crystal & space group & theory & result \\
\hline
TiMnAl & Amm2 & r²SCAN & bulk modulus 97 GPa \\
LaAu2Zn6 & P4/mmm & r²SCAN & electrons per atom (filled shells, Zn 3d) 10; band centre from the Fermi level (filled shells, Zn 3d) -7.78 eV \\
Nb8Ga & Fmmm & r²SCAN & electrons per atom (filled shells, Nb 4d) 4.2; band centre from the Fermi level (filled shells, Nb 4d) -1.75 eV; electrons per atom (filled shells, Ga 4s) 1.1; band centre from the Fermi level (filled shells, Ga 4s) -6.99 eV; electrons per atom (filled shells, Ga 4p) 2.3; band centre from the Fermi level (filled shells, Ga 4p) -2.74 eV \\
Na$_{2}$SnSe$_{3}$ & P2$_{1}$/c & r2SCAN+rVV10 & distance to the next valence band 0.01 eV \\
La$_{7}$Ga$_{3}$ & P6$_{3}$mc & r²SCAN & volume 32.8 Å³ per atom \\
BaAs$_{2}$ & P2$_{1}$/c & r2SCAN+rVV10 & mean Bader basin volume (Ba) 28.1 Å³; mean Bader basin volume (As) 30.7 Å³ \\
C$_{4}$H$_{6}$N$_{14}$Ni & P$\bar{1}$ & r2SCAN+rVV10 & calculated least direct gap 2.68 eV \\
olivine LiFeAsO$_{4}$ & Pnma & HSE & calculated band gap 2.77 eV \\
NH$_{4}$NaPO$_{3}$F·H$_{2}$O & Pc & r²SCAN & r2SCAN gap without the coupling 5.72 eV \\
BaMo3(BO3)4 & C2 & r2SCAN+U shifted to the HSE06 gap & refractive index at 589 nm (at 39° from c) 1.93; refractive index at 589 nm (along b) 2.02; refractive index at 589 nm (at 17° from a) 2.04 \\
Ca2In4Bi3 & C2/m & r2SCAN+rVV10 & interband ε2 (0.5 eV) 119; interband ε2 (0.75 eV) 77; interband ε2 (1 eV) 59; interband ε2 (1.25 eV) 45; interband ε2 (1.5 eV) 36; interband ε2 (2 eV) 26 \\
C$_{34}$H$_{28}$O$_{16}$ & P$\bar{1}$ & r2SCAN+rVV10 & nearest neighbours (C–H) 1.08 Å; nearest neighbours (C–O) 1.21 Å; nearest neighbours (C–C) 1.37 Å \\
C$_{4}$H$_{3}$CuI$_{2}$N$_{2}$ & P2$_{1}$/c & r2SCAN+rVV10 & energy of formation 0.05 eV per atom \\
Ca$_{4}$MgIn & C2/m & r²SCAN & bulk modulus 25 GPa \\
cubic perovskite AgNiF$_{3}$ & - & r2SCAN+U shifted to the HSE06 gap & onset of direct absorption at 10 per μm 5.83 eV; direct absorption at 589 nm 0.00 per μm; efficiency of an ideal solar cell 0.5 μm thick by direct absorption 0.0 % \\
Ta$_{4}$Nb$_{5}$Pd & P4/mmm & r²SCAN & calculated band gap with spin-orbit coupling 0.00 eV \\
Rb3Sr2NpSe6 & C2/m & r2SCAN+rVV10 & hole mass (along a) 2.0 m_e; hole mass (along b) 42 m_e \\
Ba$_{3}$MnPu$_{2}$O$_{9}$ & P$\bar{3}$m1 & r2SCAN+U shifted to the HSE06 gap & refractive index at long wavelengths 2.44; electronic permittivity 5.95; refractive index at 589 nm 3.02; birefringence at long wavelengths 0.022; birefringence at 589 nm 0.084; onset of direct absorption at 1 per μm 1.84 eV \\
Pd$_{2}$VSe$_{4}$ & C2/m & r²SCAN & field gradient Vzz (V) 3.38 ×10²¹ V/m²; field gradient's asymmetry (V) 0.84; quadrupole coupling size (V) 4.25 MHz; highest NQR line (V) 0.841 MHz \\
C$_{14}$H$_{14}$CdN$_{2}$O$_{5}$S$_{2}$ & C2/c & r2SCAN + spin-orbit coupling & valence spin splitting 0.00 meV; valence spin splitting coefficient α 0.00 eV Å; conduction spin splitting 0.00 meV; conduction spin splitting coefficient α 0.00 eV Å \\
Fe$_{3}$Si & I4/mmm & r²SCAN & site moments (Si) -0.14 μB \\
Y8CoIn3 & P63mc & r²SCAN & energy of formation -0.43 eV per atom \\
Cs$_{3}$CuHf$_{2}$Te$_{10}$ & P$\bar{1}$ & r2SCAN+rVV10 & distance to the next valence band 0.00 eV \\
Ba$_{2}$Pd$_{6}$AsP & R$\bar{3}$m & r²SCAN & states at the Fermi level per eV per atom of its element (Ba 5d) 0.31; states at the Fermi level per eV per atom of its element (Pd 4d) 0.39; states at the Fermi level per eV per atom of its element (As 4s) 0.028; states at the Fermi level per eV per atom of its element (As 4p) 0.91; states at the Fermi level per eV per atom of its element (P 3p) 0.39 \\